Relaxed structures from a DFT study of atomic C adsorbed on Ir(111) precovered with 3.9 CH per nm²

They can include metastable forms and reference structures, such as a clean host or a free molecule. Learned potentials proposed many of the starting structures, and made any amorphous part.

A slab (C4H4Ir96), relaxed in rev-vdW-DF2 with the first 64 atoms held:
104
Lattice="10.9144 0 0 -5.4572 9.4522 0 0 0 27.5" pbc="T T F"
Ir 1.364 0.788 6
Ir 4.093 0.788 6
Ir 6.822 0.788 6
Ir 9.55 0.788 6
Ir 0 3.151 6
Ir 2.729 3.151 6
Ir 5.457 3.151 6
Ir 8.186 3.151 6
Ir -1.364 5.514 6
Ir 1.364 5.514 6
Ir 4.093 5.514 6
Ir 6.822 5.514 6
Ir -2.729 7.877 6
Ir 0 7.877 6
Ir 2.729 7.877 6
Ir 5.457 7.877 6
Ir 0 0 8.228
Ir 2.729 0 8.228
Ir 5.457 0 8.228
Ir 8.186 0 8.228
Ir -1.364 2.363 8.228
Ir 1.364 2.363 8.228
Ir 4.093 2.363 8.228
Ir 6.822 2.363 8.228
Ir -2.729 4.726 8.228
Ir 0 4.726 8.228
Ir 2.729 4.726 8.228
Ir 5.457 4.726 8.228
Ir -4.093 7.089 8.228
Ir -1.364 7.089 8.228
Ir 1.364 7.089 8.228
Ir 4.093 7.089 8.228
Ir 0 1.575 10.456
Ir 2.729 1.575 10.456
Ir 5.457 1.575 10.456
Ir 8.186 1.575 10.456
Ir -1.364 3.938 10.456
Ir 1.364 3.938 10.456
Ir 4.093 3.938 10.456
Ir 6.822 3.938 10.456
Ir -2.729 6.301 10.456
Ir 0 6.301 10.456
Ir 2.729 6.301 10.456
Ir 5.457 6.301 10.456
Ir -4.093 8.665 10.456
Ir -1.364 8.665 10.456
Ir 1.364 8.665 10.456
Ir 4.093 8.665 10.456
Ir 1.364 0.788 12.684
Ir 4.093 0.788 12.684
Ir 6.822 0.788 12.684
Ir 9.55 0.788 12.684
Ir 0 3.151 12.684
Ir 2.729 3.151 12.684
Ir 5.457 3.151 12.684
Ir 8.186 3.151 12.684
Ir -1.364 5.514 12.684
Ir 1.364 5.514 12.684
Ir 4.093 5.514 12.684
Ir 6.822 5.514 12.684
Ir -2.729 7.877 12.684
Ir 0 7.877 12.684
Ir 2.729 7.877 12.684
Ir 5.457 7.877 12.684
Ir -1.364 2.363 14.893
Ir 1.367 2.368 14.894
Ir 4.093 2.363 14.893
Ir 6.824 2.368 14.894
Ir 0.016 4.717 14.904
Ir 2.726 4.722 14.894
Ir 5.473 4.717 14.904
Ir 8.183 4.722 14.894
Ir -4.093 7.089 14.893
Ir -1.362 7.094 14.894
Ir 1.364 7.089 14.893
Ir 4.095 7.094 14.894
Ir -2.713 9.443 14.904
Ir -0.003 9.448 14.894
Ir 2.744 9.443 14.904
Ir 5.454 9.448 14.894
Ir 1.378 3.931 17.055
Ir 6.836 3.931 17.055
Ir -1.35 8.657 17.055
Ir 4.107 8.657 17.055
Ir 0.055 1.544 17.172
Ir 2.701 1.545 17.169
Ir 5.512 1.544 17.172
Ir 8.158 1.545 17.169
Ir -1.351 3.978 17.169
Ir 4.106 3.978 17.169
Ir -2.674 6.27 17.172
Ir -0.028 6.271 17.169
Ir 2.784 6.27 17.172
Ir 5.43 6.271 17.169
Ir -4.08 8.704 17.169
Ir 1.377 8.704 17.169
C -1.349 2.354 18.372
C 4.108 2.354 18.372
C -4.078 7.08 18.372
C 1.38 7.08 18.372
H -1.35 2.355 19.471
H 4.108 2.355 19.471
H -4.078 7.081 19.471
H 1.379 7.081 19.471

A slab (C4H4Ir96), relaxed in rev-vdW-DF2 with the first 64 atoms held:
104
Lattice="10.9144 0 0 -5.4572 9.4522 0 0 0 27.5" pbc="T T F"
Ir 1.364 0.788 6
Ir 4.093 0.788 6
Ir 6.822 0.788 6
Ir 9.55 0.788 6
Ir 0 3.151 6
Ir 2.729 3.151 6
Ir 5.457 3.151 6
Ir 8.186 3.151 6
Ir -1.364 5.514 6
Ir 1.364 5.514 6
Ir 4.093 5.514 6
Ir 6.822 5.514 6
Ir -2.729 7.877 6
Ir 0 7.877 6
Ir 2.729 7.877 6
Ir 5.457 7.877 6
Ir 0 0 8.228
Ir 2.729 0 8.228
Ir 5.457 0 8.228
Ir 8.186 0 8.228
Ir -1.364 2.363 8.228
Ir 1.364 2.363 8.228
Ir 4.093 2.363 8.228
Ir 6.822 2.363 8.228
Ir -2.729 4.726 8.228
Ir 0 4.726 8.228
Ir 2.729 4.726 8.228
Ir 5.457 4.726 8.228
Ir -4.093 7.089 8.228
Ir -1.364 7.089 8.228
Ir 1.364 7.089 8.228
Ir 4.093 7.089 8.228
Ir 0 1.575 10.456
Ir 2.729 1.575 10.456
Ir 5.457 1.575 10.456
Ir 8.186 1.575 10.456
Ir -1.364 3.938 10.456
Ir 1.364 3.938 10.456
Ir 4.093 3.938 10.456
Ir 6.822 3.938 10.456
Ir -2.729 6.301 10.456
Ir 0 6.301 10.456
Ir 2.729 6.301 10.456
Ir 5.457 6.301 10.456
Ir -4.093 8.665 10.456
Ir -1.364 8.665 10.456
Ir 1.364 8.665 10.456
Ir 4.093 8.665 10.456
Ir 1.364 0.788 12.684
Ir 4.093 0.788 12.684
Ir 6.822 0.788 12.684
Ir 9.55 0.788 12.684
Ir 0 3.151 12.684
Ir 2.729 3.151 12.684
Ir 5.457 3.151 12.684
Ir 8.186 3.151 12.684
Ir -1.364 5.514 12.684
Ir 1.364 5.514 12.684
Ir 4.093 5.514 12.684
Ir 6.822 5.514 12.684
Ir -2.729 7.877 12.684
Ir 0 7.877 12.684
Ir 2.729 7.877 12.684
Ir 5.457 7.877 12.684
Ir 0.003 0.006 14.889
Ir 2.73 -0.001 14.876
Ir -1.363 2.362 14.876
Ir 1.36 2.358 14.889
Ir 4.112 2.352 14.921
Ir 6.824 2.369 14.889
Ir 0.019 4.715 14.921
Ir 2.731 4.732 14.889
Ir 5.458 4.726 14.875
Ir 8.182 4.721 14.889
Ir -4.074 7.078 14.921
Ir -1.361 7.095 14.889
Ir 1.365 7.089 14.875
Ir 4.089 7.084 14.889
Ir -0.004 9.447 14.889
Ir 2.748 9.441 14.921
Ir 5.508 1.546 17.072
Ir 1.415 3.909 17.072
Ir -2.678 6.272 17.072
Ir 4.144 8.635 17.072
Ir 0.014 1.567 17.15
Ir 2.726 1.618 17.173
Ir 8.147 1.557 17.173
Ir 4.055 3.92 17.172
Ir 6.836 3.93 17.151
Ir -1.367 3.981 17.173
Ir -0.038 6.283 17.173
Ir 2.743 6.293 17.151
Ir 5.454 6.344 17.173
Ir -4.131 8.646 17.173
Ir -1.35 8.656 17.151
Ir 1.361 8.707 17.172
C -1.358 2.359 18.377
C 5.463 4.723 18.377
C 1.37 7.086 18.377
C -2.723 9.449 18.377
H -1.35 2.355 19.475
H 5.472 4.718 19.475
H 1.379 7.081 19.475
H -2.714 9.444 19.475

A slab (C4H4Ir96), relaxed in rev-vdW-DF2 with the first 64 atoms held:
104
Lattice="10.9144 0 0 -5.4572 9.4522 0 0 0 27.5" pbc="T T F"
Ir 1.364 0.788 6
Ir 4.093 0.788 6
Ir 6.822 0.788 6
Ir 9.55 0.788 6
Ir 0 3.151 6
Ir 2.729 3.151 6
Ir 5.457 3.151 6
Ir 8.186 3.151 6
Ir -1.364 5.514 6
Ir 1.364 5.514 6
Ir 4.093 5.514 6
Ir 6.822 5.514 6
Ir -2.729 7.877 6
Ir 0 7.877 6
Ir 2.729 7.877 6
Ir 5.457 7.877 6
Ir 0 0 8.228
Ir 2.729 0 8.228
Ir 5.457 0 8.228
Ir 8.186 0 8.228
Ir -1.364 2.363 8.228
Ir 1.364 2.363 8.228
Ir 4.093 2.363 8.228
Ir 6.822 2.363 8.228
Ir -2.729 4.726 8.228
Ir 0 4.726 8.228
Ir 2.729 4.726 8.228
Ir 5.457 4.726 8.228
Ir -4.093 7.089 8.228
Ir -1.364 7.089 8.228
Ir 1.364 7.089 8.228
Ir 4.093 7.089 8.228
Ir 0 1.575 10.456
Ir 2.729 1.575 10.456
Ir 5.457 1.575 10.456
Ir 8.186 1.575 10.456
Ir -1.364 3.938 10.456
Ir 1.364 3.938 10.456
Ir 4.093 3.938 10.456
Ir 6.822 3.938 10.456
Ir -2.729 6.301 10.456
Ir 0 6.301 10.456
Ir 2.729 6.301 10.456
Ir 5.457 6.301 10.456
Ir -4.093 8.665 10.456
Ir -1.364 8.665 10.456
Ir 1.364 8.665 10.456
Ir 4.093 8.665 10.456
Ir 1.364 0.788 12.684
Ir 4.093 0.788 12.684
Ir 6.822 0.788 12.684
Ir 9.55 0.788 12.684
Ir 0 3.151 12.684
Ir 2.729 3.151 12.684
Ir 5.457 3.151 12.684
Ir 8.186 3.151 12.684
Ir -1.364 5.514 12.684
Ir 1.364 5.514 12.684
Ir 4.093 5.514 12.684
Ir 6.822 5.514 12.684
Ir -2.729 7.877 12.684
Ir 0 7.877 12.684
Ir 2.729 7.877 12.684
Ir 5.457 7.877 12.684
Ir 5.449 0.009 14.872
Ir 8.202 -0.001 14.91
Ir 1.368 2.366 14.908
Ir 4.093 2.362 14.894
Ir 6.821 2.366 14.899
Ir 9.552 2.353 14.892
Ir 0.01 4.712 14.892
Ir 2.732 4.712 14.873
Ir 5.468 4.716 14.907
Ir 8.178 4.721 14.896
Ir -1.365 7.092 14.885
Ir 1.377 7.095 14.921
Ir 4.101 7.096 14.903
Ir 6.816 7.095 14.889
Ir -5.453 9.449 14.873
Ir -2.714 9.444 14.913
Ir 6.831 3.932 17.057
Ir 1.384 3.986 17.058
Ir -0.034 6.269 17.088
Ir -1.301 8.636 17.058
Ir 0.051 1.536 17.163
Ir 2.7 1.545 17.161
Ir 5.524 1.528 17.165
Ir 8.163 1.58 17.172
Ir -1.34 3.979 17.168
Ir 4.096 3.997 17.161
Ir -2.662 6.278 17.17
Ir 2.737 6.277 17.197
Ir 5.46 6.262 17.175
Ir 4.085 8.646 17.177
Ir -4.088 8.705 17.158
Ir 1.359 8.663 17.204
C 4.112 2.36 18.348
C -1.339 2.365 18.374
C -4.061 7.082 18.37
C 2.735 7.867 18.444
H 4.121 2.366 19.447
H -1.335 2.367 19.473
H -4.057 7.082 19.469
H 2.748 7.872 19.541

A slab (C4H4Ir96), relaxed in rev-vdW-DF2 with the first 64 atoms held:
104
Lattice="10.9144 0 0 -5.4572 9.4522 0 0 0 27.5" pbc="T T F"
Ir 1.364 0.788 6
Ir 4.093 0.788 6
Ir 6.822 0.788 6
Ir 9.55 0.788 6
Ir 0 3.151 6
Ir 2.729 3.151 6
Ir 5.457 3.151 6
Ir 8.186 3.151 6
Ir -1.364 5.514 6
Ir 1.364 5.514 6
Ir 4.093 5.514 6
Ir 6.822 5.514 6
Ir -2.729 7.877 6
Ir 0 7.877 6
Ir 2.729 7.877 6
Ir 5.457 7.877 6
Ir 0 0 8.228
Ir 2.729 0 8.228
Ir 5.457 0 8.228
Ir 8.186 0 8.228
Ir -1.364 2.363 8.228
Ir 1.364 2.363 8.228
Ir 4.093 2.363 8.228
Ir 6.822 2.363 8.228
Ir -2.729 4.726 8.228
Ir 0 4.726 8.228
Ir 2.729 4.726 8.228
Ir 5.457 4.726 8.228
Ir -4.093 7.089 8.228
Ir -1.364 7.089 8.228
Ir 1.364 7.089 8.228
Ir 4.093 7.089 8.228
Ir 0 1.575 10.456
Ir 2.729 1.575 10.456
Ir 5.457 1.575 10.456
Ir 8.186 1.575 10.456
Ir -1.364 3.938 10.456
Ir 1.364 3.938 10.456
Ir 4.093 3.938 10.456
Ir 6.822 3.938 10.456
Ir -2.729 6.301 10.456
Ir 0 6.301 10.456
Ir 2.729 6.301 10.456
Ir 5.457 6.301 10.456
Ir -4.093 8.665 10.456
Ir -1.364 8.665 10.456
Ir 1.364 8.665 10.456
Ir 4.093 8.665 10.456
Ir 1.364 0.788 12.684
Ir 4.093 0.788 12.684
Ir 6.822 0.788 12.684
Ir 9.55 0.788 12.684
Ir 0 3.151 12.684
Ir 2.729 3.151 12.684
Ir 5.457 3.151 12.684
Ir 8.186 3.151 12.684
Ir -1.364 5.514 12.684
Ir 1.364 5.514 12.684
Ir 4.093 5.514 12.684
Ir 6.822 5.514 12.684
Ir -2.729 7.877 12.684
Ir 0 7.877 12.684
Ir 2.729 7.877 12.684
Ir 5.457 7.877 12.684
Ir 5.455 0 14.887
Ir -1.361 2.369 14.893
Ir 1.383 2.364 14.889
Ir 4.089 2.359 14.903
Ir 6.838 2.354 14.905
Ir 0.003 4.736 14.892
Ir 2.736 4.726 14.887
Ir 5.473 4.734 14.903
Ir 8.182 4.728 14.89
Ir -1.362 7.08 14.918
Ir 1.355 7.08 14.903
Ir 4.102 7.078 14.897
Ir 6.824 7.08 14.878
Ir -2.714 9.441 14.894
Ir 2.725 9.448 14.885
Ir 5.459 9.438 14.914
Ir 2.704 1.55 17.067
Ir 8.236 1.547 17.063
Ir 0.023 1.581 17.09
Ir 0.006 6.288 17.061
Ir 5.441 6.311 17.148
Ir 4.059 8.669 17.082
Ir 5.468 1.616 17.171
Ir -1.304 3.894 17.177
Ir 1.339 3.902 17.166
Ir 4.151 3.911 17.169
Ir 6.805 3.879 17.165
Ir -2.692 6.303 17.25
Ir 2.743 6.338 17.166
Ir 1.424 8.636 17.177
Ir -4.083 8.712 17.171
Ir -1.365 8.655 17.151
C 8.21 4.616 18.409
C 2.741 4.716 18.369
C 6.763 7.141 18.408
C 0.025 9.449 18.374
H 8.187 4.573 19.507
H 2.741 4.715 19.468
H 6.703 7.139 19.505
H 0.018 9.44 19.473
